DFT results

HSE06 run on polar o-Hf0.5Zr0.5O2 with 3.12% of the cations replaced by Zn and 1.56% of the O sites left vacant as compensation, stress-free, one quasi-random Zr16Hf15ZnO63 cell, single domain, axis 1 the long one and 3 along the polarization as counted from fluorite (remark: not checked against measurements) finished: elastic stiffness C11 = 343 GPa, elastic stiffness C22 = 395 GPa, elastic stiffness C33 = 397 GPa, elastic stiffness C23 = 129 GPa, elastic stiffness C13 = 100 GPa, elastic stiffness C12 = 130 GPa
PBE0-D3(BJ)//ωB97X-D3(BJ) run on the reactant complex of the gas-phase protolysis MoOCl4 + H2O2 → MoO(OOH)Cl3 + HCl, singlet (remark: not checked against measurements) finished: H_rel (298 K, separated reactants as zero) = -49.1 kJ/mol
harmonic transition-state theory on rev-vdW-DF2 run on reaction Al(CH3)3* → Al(CH3)2* + CH3* on Al/Ni-terminated NiAl(110) precovered with 8.5 CO per nm², 0.94 nm² cell (remark: this method missed its lab check on clean surfaces' barriers; the barrier may be far too high, as the top wasn't joined to the reactant; any barrier to entering the layer is left out; no saddle, as the path falls straight to the products) finished: log10 of the reactive sticking coefficient at 300 °C, neglecting site blocking by the layer = -6.2
RPBE at r2SCAN's lattice run on m-zirconium(IV) oxide, substitutional niobium on the zirconium site next to hydrogen at an interstitial site (Nb(Zr)–H(i)), charge -1, C1 symmetry, local vibrational mode: the highest of 3, mainly a stretch of Nb-H finished: harmonic vibrational wavenumber = 1671 cm⁻¹
PBE0-D3(BJ)/SMD//B3LYP-D4 with no outer waters run on aqueous conversion of [Cr(H2O)6]²⁺ (octahedral, quintet) to [Cr(H2O)4]²⁺ (square planar, quintet), balanced by liquid water (remark: not checked against measurements) finished: standard Gibbs energy change (ΔG°, 25 °C) = 12.7 kJ/mol
PBEsol run on hexagonal HfI3 (hafnium(III) iodide) (space group P63/mcm, No. 193), r2SCAN structure (remark: without dispersion, so weakly bound layers or chains may lie too far apart) finished: G/A (ballistic) across (0001) = 0.204 ×10¹⁵ S/m², G/A (ballistic) across (10-10) = 0.0778 ×10¹⁵ S/m², G/A (ballistic) across (11-20) = 0.0772 ×10¹⁵ S/m², G/A (ballistic) across (10-11) = 0.171 ×10¹⁵ S/m²
transition-state theory on optB88-vdW//r2SCAN+rVV10 (no better than guessing on published processes) run on bare Ru(0001) versus methylated amorphous SiO2 (a model of SiOCH), with 2.8 Si-CH3 and 1.4 OH per nm², initial uptake of bis(ethylcyclopentadienyl)ruthenium after the inhibitor CF3COOH (100 Pa; a layer with a one-molecule gap in each cell wherever it stays), precursor at 10 Pa (remark: r2SCAN+rVV10 missed its lab check on sticking probabilities; first steps on ideal surfaces, not a film's selectivity; one patch of a glass that a learned potential made; the limits are for a further step that takes 1 s or no time; the slab may have a lower form; this approach missed its lab check on selectivity) finished: lower bound on the orders of magnitude by which uptake is faster on Ru(0001) than on SiOCH at 150 °C = -0.9, upper bound of log_10(r_Ru(0001)/r_SiOCH), r = uptake rate, at 150 °C = 2.8
B2GP-PLYP-D3(BJ)//ωB97X-D3(BJ) run on gas-phase dissociative ionization e⁻ + AlCl2(OSiMe3) → AlCl(OSiMe3) + Cl⁺ + 2 e⁻ (remark: not checked against measurements) finished: minimum energy thermochemically required for the reaction at 0 K = 17.86 eV
ωB97M-V/SMD//B3LYP-D4 run on the aqueous cleavage of the Ge-H bond of Ge(SiH3)F2-H (a cluster model of SiGe) by HF2⁻, 3 further explicit waters, etchant at 1 mol/L, associative path (remark: this method missed its lab check; no saddle was found, so a constrained structure stands in for it) finished: Gibbs energy of activation Δ‡G for TS1 measured from the isolated reactants (formation of the Ge-F bond, 25 °C) = 10.8 kJ/mol
HSE06 on r2SCAN geometries run on a-InGaZnO4 at a low density of 5.24 g/cm³, O atom (bonded to 2 Ga and 1 Zn; to 2 Ga and 2 Zn without the defect; 3.96 Å from the defect) at interstitial H (charge -1; as H on metal; nearest metals In at 1.8 Å, In at 1.9 Å, Zn at 2.8 Å, Zn at 3.0 Å and Zn at 3.3 Å) (remark: such values missed their lab check; a learned potential made the glass; usually not the lowest form at this charge; includes a lasting rearrangement of the glass) finished: ¹⁷O quadrupole coupling constant (C_Q) = 5.67 MHz
HSE06 run on alpha-quartz SiO2 (space group P3221), As on Si's site next to As on Si's site, charge +1, spin 1/2, about C1 symmetry, nucleus: Si with 4 O at 1.61 to 1.64 Å, 3.19 Å from the atom with the most spin (remark: this charge is never the stable one; the isotropic part lacks core polarization) finished: smallest-magnitude principal value of the ²⁹Si hyperfine tensor = -27.5 MHz, ²⁹Si principal hyperfine coupling constant (intermediate in magnitude) = -27.5 MHz, largest-magnitude principal value of the ²⁹Si hyperfine tensor = -34.0 MHz
rev-vdW-DF2 run on hydroxylated α-Al2O3(0001), with 15.3 bridging OH per nm², ordered monolayer of the silanetriol C4H12O3Si (O-H* + R-Si(OH)3 → O-Si(OH)2R* + H2O, R = butyl), 5.11 molecules per nm², 1 per cell (remark: the silanes aren't cross-linked) finished: number of gauche defects in the tails = 0 per cell, number of adsorbate–surface bonds averaged over the molecules = 1 per molecule, bond distance between the adsorbate Si and the surface O = 1.66 angstrom
LC-ωPBE-D3(BJ)/SMD//B3LYP-D4 run on H3PO4-assisted aqueous Si–N bond hydrolysis at Si(OH)2-NH in the cyclic silicon nitride cluster model Si(OH)2NH(SiH2NH)2, 3 further explicit waters, etchant at 1 mol/L, associative path (remark: this method missed its lab check) finished: Gibbs free energy of the reactant complex relative to the separated reactants at 25 °C = 9.2 kJ/mol, Gibbs energy of activation Δ‡G for TS1 measured from the isolated reactants (formation of the Si-O bond, 25 °C) = 38.1 kJ/mol, G_rel of the 1st intermediate (adduct, T = 25 °C, referenced to separated reactants) = 17.0 kJ/mol, Gibbs free energy change from the separated reactants to the second intermediate, an adduct, at 25 °C = 17.4 kJ/mol, Gibbs free energy of TS3 (H transfer) relative to the separated reactants at 25 °C = 23.0 kJ/mol, Int3 adduct free energy vs. free reactants (25 °C) = 15.7 kJ/mol
LDA run on α-phase In2Se3 monolayer, at +1% biaxial strain, relaxed from a polar start, fourfold metal below and sixfold above (remark: not checked against measurements) finished: vacuum-aligned VBM (upper-side vacuum) = -6.547 eV, vacuum-aligned CBM (top-side vacuum reference) = -5.825 eV
transition-state theory on r2SCAN+rVV10 run on OH-terminated amorphous HfO2 (6.7 OH nm⁻²), reaction [C2H5S]* + HfCl4 → Cl* + [C2H5S]HfCl3 at a full inhibitor layer of ethanethiol (bound by EtSH + OH* → C2H5S* + H2O; 3.3 per nm²), 1.19 nm² cell, gas at 10 Pa (remark: not checked against measurements; from a constrained structure, not a true saddle; one patch of a glass that a learned potential made; the constraint may raise the top; the products lie above the transition state; with estimated vibrations) finished: log₁₀ of the Arrhenius prefactor for the surface reaction starting from the adsorbed state, in s⁻¹, at 250 °C = 13.1, log10(k/s⁻¹) from the adsorbed state at 250 °C = 4.4
TASK on r2SCAN geometries run on 4H-SiC (P63mc) doped with aluminum to 3.0×10²¹ cm⁻³ (6.25% of the silicon sites), periodic array of neutral dopants, site beside 4 C (hexagonal), at the undoped r2SCAN lattice, site symmetry 3m, no spin-orbit coupling (remark: not checked against measurements; another form is close in energy, and other methods may prefer it; the mass is rough, as the band is strongly mixed) finished: doped-to-undoped band velocity ratio at the Fermi surface, corrected for supercell band folding = 0.81
RPBE on rescaled r2SCAN geometries run on Rh (space group Fm-3m), free-standing 1.1 nm thick (111) film, 5 atomic layers, with 8 O atoms/nm² adsorbed in an ordered layer on the top face, 300 K, current along [10-1] (remark: not checked against measurements; functionals differ widely on its moments) finished: Sharvin conductance per unit width with EF shifted by -0.2 eV = 21.5 G₀/nm, Sharvin conductance per unit width with EF shifted by -0.1 eV = 23.0 G₀/nm, Sharvin conductance per unit width with EF shifted by +0.1 eV = 19.9 G₀/nm, Sharvin conductance per unit width with EF shifted by +0.2 eV = 19.0 G₀/nm
r2SCAN ΔSCF on r2SCAN+rVV10 geometries run on pristine copper (111) substrate, C atom (bonded to 3 H and N; one of 2 alike) of intact adsorbed HNMe2, coverage 1.14 per nm² (remark: not checked against measurements) finished: core-level C 1s binding-energy shift (relative to C bonded to 3 H and N in gaseous HNMe2, after adding the adsorbate-free surface's work function) = -0.73 eV, initial-state part of the C 1s shift (relative to C bonded to 3 H and N in gaseous HNMe2, after adding the adsorbate-free surface's work function) = 1.62 eV, final-state (screening) part of the C 1s shift (relative to C bonded to 3 H and N in gaseous HNMe2, after adding the adsorbate-free surface's work function) = -2.35 eV
r2SCAN+rVV10 run on GaEt3 adsorbed on bare RuAl(110), coverage 1.00 per nm², reacted: split into GaC2H5 (on Al and Ru) and 2 × C2H5 (on Ru), 2 Ga-C bonds opened (remark: this method missed its lab check; other products may be lower) finished: E_ads for reactive adsorption from the gas phase (negative if exothermic) = -3.86 eV
r2SCAN+rVV10 run on wurtzite Al0.67Sc0.33N with Ca on 4.17% of the cation sites and Si on 4.17% of the cation sites, stress-free, one quasi-random Al28Sc16Si2Ca2N48 cell, uniform polarization reversal through the layered hexagonal structure (remark: this method missed its lab check; real films switch at far lower fields) finished: Ec (intrinsic, max. path slope, forward) = 13.5 MV/cm, Ec,int from the path's maximum slope, backward direction = 13.1 MV/cm
r2SCAN+rVV10 run on polar Pca2₁ phase of HfO2 with 6.25 cat.% Ce, (001) film at -2% biaxial strain, one quasi-random Hf30Ce2O64 cell, uniform polarization reversal with the polar and spacer layers swapping roles (remark: this method missed its lab check; real films switch at far lower fields) finished: Ec (intrinsic, max. path slope, forward) = 18.0 MV/cm, Ec,int from the path's maximum slope, backward direction = 17.8 MV/cm
scalar-relativistic Hartree-Fock run on isolated system of two neutral sodium atoms, lowest electronic state found, head-on collision, by centre-of-mass energy (remark: not checked against measurements) finished: r_min at 1000 eV = 0.328 angstrom, r_min at 3000 eV = 0.1956 angstrom
PBEsol run on wz-AlN with Sc on 16.7% of all cation sites, added plane by plane to adjacent (0001) layers, stress-free, Al40Sc8N48 cell, lowest unconstrained path found for polarization reversal in 48 formula units (remark: not checked against measurements) finished: ferroelectric switching barrier = 75.4 meV per formula unit
LAK on r2SCAN geometries run on amorphous In-Ga-Zn oxide (In:Ga:Zn = 5:1:3), Ga atom (bonded to 4 O; 2.76 Å from the defect) at interstitial H (charge +1; as a hydroxyl; nearest metals Zn at 2.4 Å, In at 2.7 Å, Ga at 2.8 Å, In at 2.8 Å and Zn at 3.0 Å) (remark: such values missed their lab check; a learned potential made the glass) finished: NQCC C_Q for Ga-71 = 12.2 MHz
ωB97M-V/C-PCM//B3LYP-D4 run on aqueous cleavage of the Si-Si bond of SiH2-SiH2 in the ring SiH2(SiH2)3 (a cluster model of amorphous silicon) by water, 3 further explicit waters, in pure water, direct path with no adduct (remark: this method missed its lab check; the change with temperature is unreliable) finished: log10 of the Eyring rate constant per bond (s⁻¹) in pure water at 80 °C = -3.1, log10 of the Eyring rate constant per bond (s⁻¹) in pure water at 160 °C = -1.4
transition-state theory on r2SCAN+rVV10 run on amorphous Si3N4 surface with 4.3 NH2 nm⁻² and 4.3 NH nm⁻², reaction [C6H4N3]* + HfCp(NMe2)3 → NMe2* + [C6H4N3]Hf(C5H5)(NMe2)2 (HfCp(NMe2)3 = (cyclopentadienyl)tris(dimethylamido)hafnium) at a full inhibitor layer of benzotriazole (bound by benzotriazole + NH2* → C6H4N3* + NH3; 3.4 per nm²), 1.16 nm² cell, gas at 10 Pa (remark: not checked against measurements; from a constrained structure, not a true saddle; its edge-sharing tetrahedra may be unusually reactive; one patch of a glass that a learned potential made; the final products' energy is unknown; the slab has a lower form; with estimated vibrations) finished: log10 of the net turnover frequency in s⁻¹ at 150 °C, neglecting competing reactions = -55.9, log10 of the net turnover frequency in s⁻¹ at 250 °C, neglecting competing reactions = -46.1, log10 of the net turnover frequency in s⁻¹ at 350 °C, neglecting competing reactions = -39.4
r2SCAN+rVV10 run on amorphous MoO3 with 4.1 OH per nm² (a model of molybdenum's native oxide), MoO2Cl2 adsorbed on a full inhibitor layer of 3-hexyne (bound by hexyne + H* → C6H11*; 2.7 per nm²), less one molecule per cell,, 1.46 nm² cell (remark: one patch of a glass that a learned potential made) finished: shortest molybdenum–oxygen distance, from the molecule to the surface = 2.16 angstrom, z-position of the precursor Mo relative to the top heavy atom of the undisturbed layer = 0.4 angstrom, Q_Bader(adsorbate) = -0.08 e
RPBE//r2SCAN+rVV10 run on Ru(0001) slab, initially bare, with Cl surface coverage of 7.9 atoms per square nanometre, 0.76 nm² cell (remark: r2SCAN+rVV10 missed its lab check on level shifts) finished: electronic work function = 5.19 eV, work function change relative to the unmodified surface = 0.39 eV
r2SCAN run on amorphous phase of In-Ga-Zn-O with 3:1:1 cation stoichiometry, O atom (bonded to 3 In and 1 Ga; 3.27 Å from the defect) at interstitial H (charge -1; as H on metal; nearest metals Zn at 1.7 Å, In at 1.9 Å, Zn at 2.5 Å, Ga at 3.0 Å and In at 3.1 Å) (remark: such values missed their lab check; a learned potential made the glass; usually not the lowest form at this charge; the sign means little, as η is near 1) finished: ¹⁷O quadrupole coupling constant (C_Q) = -2.55 MHz, quadrupole asymmetry parameter η = 0.90
r2SCAN+rVV10 run on Pd adsorbed on free-standing single-layer 2H-MoTe2 (remark: not checked against measurements) finished: ΔHf(q = 0) vs fcc Pd = 1.54 eV
ωB97M-V/SMD//B3LYP-D4 run on intermediate in the aqueous oxidation of the Si-H bond of Si(SiH3)(CH3)(OH)-H (a cluster model of silicon with carbon) by H2O2, 3 further explicit waters, etchant at 1 mol/L, multistep oxidation; at this point: adduct finished: Si-H Wiberg bond order (bond to the leaving group) = 0.87, IAO charge on the central Si atom = 1.07 e, IAO partial charge of the leaving hydrogen atom = -0.21 e
PBE0-D3(BJ)//ωB97X-D3(BJ) run on gaseous InMe2(GeH3), name: (germyl)dimethylindium (remark: not checked against measurements) finished: vertical ionization energy = 8.62 eV, adiabatic IE = 7.75 eV, vertical electron affinity = 0.16 eV, EA_adiab = 0.73 eV, anion vertical detachment energy = 1.45 eV